{"formula": "gaseous GaMe3(PH3)", "case": "name: trimethyl(phosphine)gallium", "xc": "binary-encounter-Bethe (BEB) theory on G0W0 levels//ωB97X-D3(BJ)", "remark": "not checked against measurements", "incident electron energy at maximum ionization cross section [eV]": 68}
{"formula": "gaseous AlMe2(OEt)", "case": "name: ethoxodimethylaluminium", "xc": "binary-encounter-Bethe (BEB) theory on G0W0 levels//ωB97X-D3(BJ)", "remark": "not checked against measurements", "incident electron energy at maximum ionization cross section [eV]": 72}
{"formula": "gaseous GaCl(NMe3)", "case": "name: chloro(trimethylamine)gallium", "xc": "binary-encounter-Bethe (BEB) theory on G0W0 levels//ωB97X-D3(BJ)", "remark": "not checked against measurements", "incident electron energy at maximum ionization cross section [eV]": 71}
{"formula": "gaseous Be(OH)", "case": "name: hydroxoberyllium", "xc": "binary-encounter-Bethe (BEB) theory on G0W0 levels//ωB97X-D3(BJ)", "remark": "not checked against measurements", "incident electron energy at maximum ionization cross section [eV]": 70}
{"formula": "gaseous GaMe2(NEt2)", "case": "name: (diethylamido)dimethylgallium", "xc": "binary-encounter-Bethe (BEB) theory on G0W0 levels//ωB97X-D3(BJ)", "remark": "not checked against measurements", "incident electron energy at maximum ionization cross section [eV]": 73}
{"formula": "gaseous PCl2(OiPr)", "case": "name: dichloro(isopropoxy)phosphine", "xc": "binary-encounter-Bethe (BEB) theory on G0W0 levels//ωB97X-D3(BJ)", "remark": "not checked against measurements", "incident electron energy at maximum ionization cross section [eV]": 73}
{"formula": "gaseous SiMe2(nPr)", "case": "name: dimethyl(propyl)silicon", "xc": "binary-encounter-Bethe (BEB) theory on G0W0 levels//ωB97X-D3(BJ)", "remark": "not checked against measurements", "incident electron energy at maximum ionization cross section [eV]": 68}
{"formula": "gaseous SiClI", "case": "name: chloroiodosilylene", "xc": "binary-encounter-Bethe (BEB) theory on G0W0 levels//ωB97X-D3(BJ)", "remark": "not checked against measurements", "incident electron energy at maximum ionization cross section [eV]": 56}
{"formula": "gaseous CH2NH2", "case": "name: aminomethyl radical", "xc": "binary-encounter-Bethe (BEB) theory on G0W0 levels//ωB97X-D3(BJ)", "remark": "not checked against measurements", "incident electron energy at maximum ionization cross section [eV]": 74}
{"formula": "gaseous AlCl2(OtBu)", "case": "name: (tert-butoxo)dichloroaluminium", "xc": "binary-encounter-Bethe (BEB) theory on G0W0 levels//ωB97X-D3(BJ)", "remark": "not checked against measurements", "incident electron energy at maximum ionization cross section [eV]": 73}
{"formula": "gaseous CFCl2", "case": "name: dichlorofluoromethyl radical", "xc": "binary-encounter-Bethe (BEB) theory on G0W0 levels//ωB97X-D3(BJ)", "remark": "not checked against measurements", "incident electron energy at maximum ionization cross section [eV]": 80}
{"formula": "gaseous MeCpH", "case": "name: 1-methylcyclopentadiene", "xc": "binary-encounter-Bethe (BEB) theory on G0W0 levels//ωB97X-D3(BJ)", "remark": "not checked against measurements", "incident electron energy at maximum ionization cross section [eV]": 72}
{"formula": "gaseous AlH2(SH)", "case": "name: dihydrido(sulfanyl)aluminium", "xc": "binary-encounter-Bethe (BEB) theory on G0W0 levels//ωB97X-D3(BJ)", "remark": "not checked against measurements", "incident electron energy at maximum ionization cross section [eV]": 57}
{"formula": "gaseous GaBr3(SMe2)", "case": "name: tribromo(dimethyl sulfide)gallium", "xc": "binary-encounter-Bethe (BEB) theory on G0W0 levels//ωB97X-D3(BJ)", "remark": "not checked against measurements", "incident electron energy at maximum ionization cross section [eV]": 65}
{"formula": "gaseous PbBr", "case": "name: lead monobromide", "xc": "binary-encounter-Bethe (BEB) theory on G0W0 levels//ωB97X-D3(BJ)", "remark": "not checked against measurements; too low, as an outer core shell is left out", "incident electron energy at maximum ionization cross section [eV]": 49}
{"formula": "gaseous Sn(OMe)", "case": "name: methoxotin", "xc": "binary-encounter-Bethe (BEB) theory on G0W0 levels//ωB97X-D3(BJ)", "remark": "not checked against measurements", "incident electron energy at maximum ionization cross section [eV]": 64}
{"formula": "gaseous Ga(O2CH)", "case": "name: (formato)gallium", "xc": "binary-encounter-Bethe (BEB) theory on G0W0 levels//ωB97X-D3(BJ)", "remark": "not checked against measurements", "incident electron energy at maximum ionization cross section [eV]": 88}
{"formula": "gaseous GeCpCl3", "case": "name: trichloro(cyclopentadienyl)germane", "xc": "binary-encounter-Bethe (BEB) theory on G0W0 levels//ωB97X-D3(BJ)", "remark": "not checked against measurements", "incident electron energy at maximum ionization cross section [eV]": 70}
{"formula": "gaseous SbBr", "case": "name: antimony monobromide", "xc": "binary-encounter-Bethe (BEB) theory on G0W0 levels//ωB97X-D3(BJ)", "remark": "not checked against measurements", "incident electron energy at maximum ionization cross section [eV]": 52}
{"formula": "gaseous cyclohexene", "xc": "binary-encounter-Bethe (BEB) theory on G0W0 levels//ωB97X-D3(BJ)", "remark": "not checked against measurements", "incident electron energy at maximum ionization cross section [eV]": 72}
{"formula": "gaseous GaCl2(OCH2CF3)", "case": "name: dichloro(2,2,2-trifluoroethoxo)gallium", "xc": "binary-encounter-Bethe (BEB) theory on G0W0 levels//ωB97X-D3(BJ)", "remark": "not checked against measurements", "incident electron energy at maximum ionization cross section [eV]": 92}
{"formula": "gaseous GaH(OH)2", "case": "name: hydridodihydroxogallium", "xc": "binary-encounter-Bethe (BEB) theory on G0W0 levels//ωB97X-D3(BJ)", "remark": "not checked against measurements", "incident electron energy at maximum ionization cross section [eV]": 92}
{"formula": "gaseous SnCl2Br2", "case": "name: dibromodichlorotin", "xc": "binary-encounter-Bethe (BEB) theory on G0W0 levels//ωB97X-D3(BJ)", "remark": "not checked against measurements", "incident electron energy at maximum ionization cross section [eV]": 64}
{"formula": "gaseous GeMe3(SiMe3)", "case": "name: trimethyl(trimethylsilyl)germane", "xc": "binary-encounter-Bethe (BEB) theory on G0W0 levels//ωB97X-D3(BJ)", "remark": "not checked against measurements", "incident electron energy at maximum ionization cross section [eV]": 66}